Simulation summary

crystal, space group, system, theory, result
Hf2TaVS4Se4, "C2/m, No. 12", -, optB86b-vdW, DOS near E_F (about ±0.4 eV) 0.400 states/eV per atom; spin polarization P close to the Fermi level 57.94 %; max. atomic spin moment m_s 1.602 μ_B
HgAl2, Fm-3m, -, DFT-r2SCAN, DOS near E_F (about ±0.4 eV) 0.232 states/eV per atom
AgPS, "Pnma, No. 62", at 1.5 GPa, DFT-PBEsol, DOS near E_F (about ±0.4 eV) 0.069 states/eV per atom
MgMoSe4, "P2/c, No. 13", -, LAK, DOS near E_F (about ±0.4 eV) 0.331 states/eV per atom
Sc2HfInC, "P4/mmm, No. 123", -, HISS+SOC, DOS near E_F (about ±0.4 eV) 0.322 states/eV per atom
MgCdPd3Si, "R3m, No. 160", -, AM05, DOS near E_F (about ±0.4 eV) 0.279 states/eV per atom
Nb3Mo3Al2C4, P3m1, -, DFT-HSE06, DOS near E_F (about ±0.4 eV) 0.450 states/eV per atom
La5TiAl2C2, "I4/mmm, No. 139", -, DFT-PBEsol, DOS near E_F (about ±0.4 eV) 0.774 states/eV per atom; arithmetic mean of the Voigt and Reuss shear moduli 40.43 GPa; VRH Young's modulus 101.5 GPa; highest Γ-point phonon frequency of the simulation cell 524.4 cm⁻¹; Poisson's ratio (Voigt–Reuss–Hill average) 0.255; aggregate compressional wave velocity V_P 4.708 km/s
Hf2In, "P63/mmc, No. 194", -, DFT-r2SCAN, DOS near E_F (about ±0.4 eV) 0.898 states/eV per atom; highest Γ-point phonon frequency of the simulation cell 177.1 cm⁻¹
ε-dititanium nitride, -, -, DFT-r2SCAN, DOS near E_F (about ±0.4 eV) 0.468 states/eV per atom
Hf2MoPt, "P4/mmm, No. 123", -, DFT-PBEsol, DOS near E_F (about ±0.4 eV) 0.639 states/eV per atom
CoNiCu4, "P4/mmm, No. 123", -, r2SCAN+rVV10, DOS near E_F (about ±0.4 eV) 0.676 states/eV per atom; spin polarization P close to the Fermi level -21.52 %; max. atomic spin moment m_s 1.921 μ_B
VIr5, "Cmmm, No. 65", -, LAK, DOS near E_F (about ±0.4 eV) 0.665 states/eV per atom
W2Ta2S7Se, "P3m1, No. 156", -, r2SCAN+D3(BJ), DOS near E_F (about ±0.4 eV) 0.327 states/eV per atom
WCo2Ga, "P4/mmm, No. 123", -, DFT-HSE06, DOS near E_F (about ±0.4 eV) 0.247 states/eV per atom
PdTeSe, "P21/c, No. 14", -, DFT-r2SCAN, DOS near E_F (about ±0.4 eV) 0.499 states/eV per atom